First-principles data

| formula | system | functional | remark | electron barrier (interface that the polarization points away from) [eV] | electron barrier (interface that the polarization points toward) [eV] | hole barrier (interface that the polarization points away from) [eV] | hole barrier (interface that the polarization points toward) [eV] |
|---|---|---|---|---|---|---|---|
| polar orthorhombic Hf0.5Zr0.5O2(111) thin film (space group Pca2_1) with rhodium (111) top and bottom electrodes shorted together | tFE = 6 cation layers, ordered alloy, Rh (FCC) strained to match the FE, single domain, abrupt metal/FE interfaces, P = 0 for cubic fluorite | LDA on r2SCAN+rVV10 geometries | the same calculation in HSE06 missed its lab check | 1.74 | 1.82 | 2.23 | 2.15 |
| (0001)-oriented wurtzite Al0.75Sc0.25N between short-circuited nitrogen-terminated ZrN(111) electrodes | film thickness 8 cation layers, ordered zigzag chains of the minor cation, B1-ZrN constrained to the film's in-plane lattice, one domain | RPBE on r2SCAN+rVV10 geometries | the same calculation in HSE06 missed its lab check; an electrode reconstructed; an interface reacted | 2.74 | 2.21 | 0.79 | 1.32 |